DFT results

formula; symmetry; system; theory; result; experiment
Ca4Ni3CoSi8O24; P2; -; r2SCAN+U; formation energy from the elements -2.88 eV per atom; -
LuZrO3F; P21; -; r2SCAN; calculated smallest direct band-gap energy Eg,dir 4.41 eV; -
Li3C2I; R3m; -; r2SCAN; magnetic moment per atom 0.00 μB per atom; -
GeSeS3; C2; -; r2SCAN+rVV10; V/N 26.7 Å^3/atom; -
coesite (silica); C2/c; -; an optimally tuned hybrid; calculated band-gap energy 10.01 eV; SiO2 (phase not stated): band gap 8.95 eV
Sn2VO6; Pmn21; -; r2SCAN+U+rVV10; formation energy from the elements -2.13 eV per atom; -
SrMgFe2; Cmcm; -; r2SCAN; "mass per unit volume 3.80 g/cm3; energy relative to competing phases 229 meV per atom; cohesive energy 3.02 eV per atom; electronic density of states at the Fermi level N(EF) 0.70 per eV per atom"; -
VAuSb; P4/nmm; -; r2SCAN+rVV10; formation energy from the elements -0.19 eV per atom; -
CaMgO2; C2/m; -; r2SCAN+rVV10; calculated band-gap energy 4.53 eV; -
V2Fe4BeSi; P4/mmm; (210) surface, no spin; r2SCAN; surface energy γ 3.75 J m-2; -
TaNb4Fe4As4; I4/m; -; r2SCAN; magnetic moment per atom 0.00 μB per atom; -
Ga2B3; P1; -; r2SCAN; V/N 12.3 Å^3/atom; -
SnIr2O7; Immm; -; r2SCAN+rVV10; "mass per unit volume 8.44 g/cm3; energy relative to competing phases 147 meV per atom; cohesive energy 4.90 eV per atom; electronic density of states at the Fermi level N(EF) 0.23 per eV per atom"; -
Cu3VO5; P2/m; -; r2SCAN+U; V/N 10.5 Å^3/atom; -
Rb3S2F; P4/mmm; -; r2SCAN+rVV10; "mass per unit volume 3.24 g/cm3; energy relative to competing phases 46 meV per atom; cohesive energy 3.25 eV per atom"; -
CuHgPCl; I41/amd; -; r2SCAN+rVV10; calculated smallest direct band-gap energy Eg,dir 0.68 eV; -